DFT results

| Compound | Symmetry | System | Method | Remark | Result |
|---|---|---|---|---|---|
| the reaction Ti(N(CH3)2)2* → Ti(CH3NCH2)(N(CH3)2)* + H* on Al-terminated γ-TiAl(110) | - | - | rev-vdW-DF2 | the barrier may be too low, as DFT didn't follow the whole path | C-H separation at the saddle point for the dissociating bond 1.59 Å; rigid-slab imaginary frequency at the first-order saddle point, given as a positive number 956 cm^-1; Bader charge on the adsorbate in the transition state (net) -0.90 e; ZPE correction to the forward barrier -0.12 eV |
| pair of neutral Al and Nb atoms in vacuum | - | lowest electronic state found, relative to the separated-atom limit | scalar-relativistic r2SCAN | not checked against measurements | V(r = 0.2 Å) 9909.4 eV; V(r = 0.25 Å) 6092.3 eV; V(r = 0.3 Å) 3968.3 eV; V(r = 0.35 Å) 2728.8 eV; V(r = 0.4 Å) 1962.7 eV; V(r = 0.45 Å) 1445.3 eV |
| trimethylsilylated α-cristobalite SiO<sub>2</sub>(101) (2.4 OSiMe3/nm², 2.4 OH/nm²) | - | O atom (in C2H4O; bonded to C, and to Si of the surface; accepting an H bond from O) of reacted MeCHO (turned into C3H7O (with CH3 from the slab, on Si)), 0.61 nm⁻² coverage | HSE06 ΔSCF on r2SCAN+rVV10 geometries | not checked against measurements; one of several forms of this termination; other products may be lower | core-level O 1s binding-energy shift (relative to O bonded to C in gaseous MeCHO) -1.55 eV |
| gas-phase reaction GeH2Me2 → GeH2Me + Me | - | - | PBE0-D3(BJ) | - | Ge-C bond length to the leaving ligand in the reactant 1.948 Å; total Mayer-Wiberg bond order to the leaving ligand 0.94; relaxed force constant of the bond that breaks 261 N/m; sum of Bader atomic charges over the leaving ligand in the reactant -0.37 e; D<sub>e</sub> to unrelaxed fragments 374 kJ/mol |
| Si(110) (rest of the surface covered with H) | - | reaction SiCl3* + H* → SiCl2* + HCl(g) (elimination from an adsorbed fragment; the group's Cl leaves with the other site's H, and its Si atom bonds to that site) at two bonded surface atoms (Si-SiCl3 and Si-H), calculated in a cell of 1.25 square nanometers | r2SCAN+rVV10 | not checked against measurements | activation energy 2.99 eV; reverse barrier height measured from the adsorbed product state 0.69 eV |
| wurtzite ZnO | #186 | Al on the Zn site (Al<sub>Zn</sub>), [defect] = 1×10²⁰ cm⁻³, q = +1, ignoring scattering from mobile carriers | PBEsol (partly with r2SCAN force constants) + T-matrix and Boltzmann transport | the same calculation in r2SCAN missed its lab check on dopants that give free carriers; the defect's scattering is probably a little low | phonon thermal conductivity normal to the c-axis at 300 K 37.7 W/m-K; c-axis lattice thermal conductivity κ<sub>L</sub> at 300 K 41.2 W/m-K |
| SiMe3(OEt) adsorbed on bare α-MoO3(010) | - | undissociated, 0.77 molecules/nm² | r2SCAN+rVV10 | the gap nearly closes, so it's sensitive to the cell and method; at best metastable, as a reacted form is lower in r2SCAN+rVV10 | adsorption-induced deformation energy of the surface 0.01 eV; distortion energy of the adsorbate, E<sub>dist</sub>,ads 0.01 eV; interaction energy between the distorted adsorbate and distorted surface -0.42 eV; non-local dispersion part of the adsorption energy -0.35 eV |
| Ti(0001)-supported Sb6 cluster | - | most stable 3D or vertical isomer | DFT-PBEsol | the program warned about an electronic state; the slab's magnetism may be an artefact | closest Sb···Sb contact within the cluster 2.74 Å; min. distance to a surface titanium atom 2.58 Å; total Hirshfeld spin moment of the cluster 0.0 Bohr magnetons; cluster/support interaction energy with the isolated cluster kept at its adsorbed geometry (positive for attraction) 13.44 eV |
| YAG (Y<sub>3</sub>Al<sub>5</sub>O<sub>12</sub>) | - | Cl on the O site (Cl<sub>O</sub>) | DFT (r2SCAN) | this charge state isn't settled | Cl–Al nearest-neighbour bond length for charge 0 2.15 Å; off-centre displacement of the Cl atom at charge 0 0.21 Å |
| electron-induced loss of a singly charged bromine cation from gas-phase GaBr<sub>2</sub> leaving neutral GaBr and 2 free electrons | - | - | PBE0-D3(BJ)//ωB97X-D3(BJ) | not checked against measurements | thermochemical onset at 0 K 13.41 eV |
| CH<sub>2</sub>NH(a) → CH<sub>2</sub>N(a) + H(a) on the (110) face of CsCl-prototype RuSi terminated by both Ru and Si | - | - | optB88-vdW//rev-vdW-DF2 | the same calculation in rev-vdW-DF2 missed its lab check | forward activation barrier from the adsorbed reactant 0.89 eV; apparent activation energy relative to the gas-phase reactant -0.30 eV |
| the gas-phase dissociative electron attachment e⁻ + Cu(acac)(SMe2) → Cu(acac)⁻ + Me2S | - | acac: acetylacetonato | B2GP-PLYP-D3(BJ)//ωB97X-D3(BJ) | not checked against measurements | thermochemical onset at 0 K 1.12 eV |
| *PH<sub>2</sub> → *PH + *H over Ru(0001) | - | - | RPBE//rev-vdW-DF2 | not checked against measurements | ΔE<sub>rxn</sub> (species adsorbed separately) -0.66 eV |
| electron-induced loss of a singly charged oxygen cation from gas-phase SO<sub>2</sub>F<sub>2</sub> leaving neutral SOF<sub>2</sub> and 2 free electrons | - | - | PBE0-D3(BJ)//ωB97X-D3(BJ) | not checked against measurements | thermochemical onset at 0 K 18.00 eV |
| amorphous Ga2O3 | - | O atom (bonded to 3 Ga; 3.01 Å from the defect) at an O vacancy holding two H (charge 0; as two H on metals; the missing O was bonded to 3 Ga; nearest metals Ga at 1.6 Å, Ga at 1.8 Å, Ga at 2.7 Å, Ga at 2.8 Å and Ga at 3.4 Å) | LAK on r2SCAN geometries | such values missed their lab check; a learned potential made the glass | ¹⁷O quadrupolar coupling constant C_Q 3.72 MHz |
| baddeleyite-type HfO<sub>2</sub> | - | Ni on the Hf site (Ni<sub>Hf</sub>), charge 0, spin 1, about C1 symmetry, nucleus: Hf with 7 O at 2.03 to 2.21 Å, 4.11 Å from the atom with the most spin | DD-PBE0 on HSE06 geometries | hardly checked against measurements for such a metal; the ground state is unsure; the isotropic part lacks core polarization | ¹⁷⁷Hf isotropic hyperfine parameter a<sub>iso</sub> -7.79 MHz; b(¹⁷⁷Hf) in A∥ = a + 2b -0.23 MHz |